{"formula": "α-In2Se3-type Ga2Te3 monolayer", "case": "in a form with one fourfold metal, as in the polar form, but sheared, on its own relaxed lattice", "xc": "r2SCAN", "remark": "not checked against measurements; the gap closes away from the polar form, so it's sensitive to the k-mesh; the polar form is unstable", "energy relative to the polar form [meV per 5-atom cell]": -5.16}
{"formula": "α-In2Se3-type Ga2Se2Te QL, atomic order Se-Ga-Se-Ga-Te (bottom first)", "case": "AbBaC polar variant clamped to the reference lattice, the reference being the polar form with tetrahedral metal at the bottom", "xc": "r²SCAN+rVV10", "remark": "not checked against measurements; the gap closes away from the polar form, so it's sensitive to the k-mesh", "energy relative to the polar form [meV per 5-atom cell]": 12.21}
{"formula": "α-In2Se3-type In2S3 monolayer", "case": "at +1% biaxial strain, in a form with sixfold metals and the middle anion off-centre, on the polar form's lattice", "xc": "PBEsol", "remark": "not checked against measurements", "energy relative to the polar form [meV per 5-atom cell]": 0.86}
{"formula": "single-layer AlInSe2Te with the α-In2Se3 structure, layer sequence Se–Al–Te–In–Se from the bottom", "case": "the polar form is the one with its fourfold metal below, in a form with sixfold metals and the middle anion off-centre, on its own relaxed lattice", "xc": "PBEsol", "remark": "not checked against measurements; rough, as the gap is nearly or fully closed; the gap closes away from the polar form, so it's sensitive to the k-mesh; the polar form is unstable", "energy relative to the polar form [meV per 5-atom cell]": -185.48}
{"formula": "α-In2Se3-type In2S2Se QL, atomic order S-In-S-In-Se (bottom first)", "case": "a polar AbBaC stacking with its lattice relaxed independently, compared with the polar form whose tetrahedral metal is at the bottom", "xc": "r²SCAN+rVV10", "remark": "not checked against measurements", "energy relative to the polar form [meV per 5-atom cell]": 5.40}
{"formula": "α-In2Se3-type In2SSe2 QL, atomic order S-In-Se-In-Se (bottom first)", "case": "relative to the polar form with its fourfold metal at the bottom, AbCaB form (both metals sixfold, middle anion centred), own relaxed lattice", "xc": "PBEsol", "remark": "not checked against measurements", "energy relative to the polar form [meV per 5-atom cell]": -26.47}
{"formula": "monolayer GaInS3 in the α-In2Se3 structure with atomic sequence S–Ga–S–In–S from bottom to top", "case": "AbBaC polar variant clamped to the reference lattice, the reference being the polar form with tetrahedral metal at the bottom", "xc": "PBEsol", "remark": "not checked against measurements", "energy relative to the polar form [meV per 5-atom cell]": 4.13}
{"formula": "an α-In2Se3-type monolayer of In2Se3", "case": "in a form with sixfold metals and the middle anion off-centre, on the polar form's lattice", "xc": "r²SCAN+rVV10", "remark": "not checked against measurements", "energy relative to the polar form [meV per 5-atom cell]": 11.65}
{"formula": "α-In2Se3-type In2Se2Te QL, atomic order Se-In-Se-In-Te (bottom first)", "case": "the polar form is the one with its fourfold metal below, in a form with sixfold metals and the middle anion off-centre, on its own relaxed lattice", "xc": "LDA", "remark": "not checked against measurements; rough, as the gap is nearly or fully closed; the gap closes away from the polar form, so it's sensitive to the k-mesh", "energy relative to the polar form [meV per 5-atom cell]": 7.82}
{"formula": "an α-In2Se3-type monolayer of AlInSSe2 (Se-Al-S-In-Se from the bottom)", "case": "the polar form is the one with its fourfold metal below, in a form with sixfold metals and the middle anion off-centre, on its own relaxed lattice", "xc": "PBEsol", "remark": "not checked against measurements", "energy relative to the polar form [meV per 5-atom cell]": 129.54}
{"formula": "α-In2Se3-type Al2Se3 monolayer", "case": "in a form that is polar, but stacked as AbBaC, on its own relaxed lattice", "xc": "LDA", "remark": "not checked against measurements", "energy relative to the polar form [meV per 5-atom cell]": 2.28}
{"formula": "an α-In2Se3-type monolayer of Al2Se2Te (Se-Al-Se-Al-Te from the bottom)", "case": "the polar form is the one with its fourfold metal below, in a form with sixfold metals and the middle anion off-centre, on its own relaxed lattice", "xc": "LDA", "remark": "not checked against measurements; the gap closes away from the polar form, so it's sensitive to the k-mesh", "energy relative to the polar form [meV per 5-atom cell]": 88.71}
{"formula": "α-In2Se3-type Al2SeTe2 QL, atomic order Te-Al-Se-Al-Te (bottom first)", "case": "in a form with both metals fourfold, on its own relaxed lattice", "xc": "r2SCAN", "remark": "not checked against measurements", "energy relative to the polar form [meV per 5-atom cell]": 49.15}
{"formula": "α-In2Se3-type Ga2SSe2 QL, atomic order Se-Ga-S-Ga-Se (bottom first)", "case": "lowest form kept from a search in a 1×1 cell, on the polar form's lattice, space group Amm2", "xc": "r²SCAN+rVV10", "remark": "not checked against measurements; only roughly relaxed, and may have returned to the polar or another known form", "energy relative to the polar form [meV per 5-atom cell]": 10.00, "magnitude of the electrostatic potential step across it [V]": 0.00, "thickness between its outer atomic planes [Å]": 6.31}
{"formula": "α-In2Se3-type In2SeTe2 QL, atomic order Se-In-Te-In-Te (bottom first)", "case": "the polar form is the one with its fourfold metal below, lowest form kept from a search in a 1×2 cell, on the polar form's lattice, space group P1", "xc": "r²SCAN+rVV10", "remark": "not checked against measurements; rough, as the gap is nearly or fully closed; only roughly relaxed, and may have returned to the polar or another known form", "energy relative to the polar form [meV per 5-atom cell]": 1.00, "magnitude of the electrostatic potential step across it [V]": 0.23, "thickness between its outer atomic planes [Å]": 7.02}